First-principles data

Compound; Symmetry; Case; Functional; Remark; Average displacement of first-nearest-neighbor atoms away from the defect site [angstrom]; Maximum host-atom displacement [angstrom]
scandium indium gallium nitride (ScIn6GaN8); C2/m; Sc_In (q = 0) (site 3 of 3), simulation box of 32 atoms; r2SCAN; -; -0.036; 0.123
NiAu4Cu2; I4/mmm; neutral Ni vacancy, 28-atom cell; r2SCAN; -; -0.019; 0.056
Pt5Se8Te2; P3m1; V_Se (q = 0) (site 8 of 8), simulation box of 45 atoms; r2SCAN+D3(BJ); -; 0.035; 0.204
ScZrSnC; P-6m2; neutral Zr-on-Sc antisite, 32-atom cell; r2SCAN; -; -0.023; 0.025
AcCN2F; P2_1/m; V_F (q = 0), simulation box of 40 atoms; HSE06; -; -0.023; 0.058
tantalum niobium vanadium nitride (Ta2NbV2N5); P3m1; Vac_N (q = 0) (site 4 of 5), simulation box of 40 atoms; r2SCAN; doubtful; 0.029; 0.061
yttrium bismuth telluride (Y5Bi4Te); I4/m; V_Bi (q = 0), simulation box of 30 atoms; r2SCAN; -; 0.015; 0.039
YTa2Ni9; R-3m; neutral Ni vacancy (10-fold site), 36-atom cell; r2SCAN; -; -0.053; 0.366
Sc5Co2Au; Fmmm; neutral Co-on-Au antisite, 32-atom cell; r2SCAN; -; -0.078; 0.153
Mn6ZnGeN2; P4/mmm; neutral Zn-on-Ge antisite, 40-atom cell; r2SCAN; -; -0.013; 0.017
In2Cu2SiS6; Cc; V_Cu (q = 0) (site 1 of 2), simulation box of 44 atoms; r2SCAN; -; 0.220; 0.557
scandium vanadium chromium oxide (ScVCr2O6); R3; Vac_Sc (q = 0), simulation box of 40 atoms; r2SCAN; -; 0.176; 0.232
Sr2MgGa7; P-4m2; neutral Ga vacancy (site 2 of 5), 30-atom cell; r2SCAN; -; -0.004; 0.069
magnesium nickel indium germanide (Mg3NiIn3Ge2); P31m; Ge_Mg (q = 0), simulation box of 27 atoms; r2SCAN; -; -0.001; 0.102
zirconium aluminum nitride (Zr4AlN3); P6_3/mmc; V_N (q = 0) (site 1 of 2), simulation box of 48 atoms; r2SCAN; -; 0.049; 0.063
Zr8C3N4; C2/m; V_C (q = 0) (site 1 of 2), simulation box of 30 atoms; r2SCAN; -; 0.076; 0.089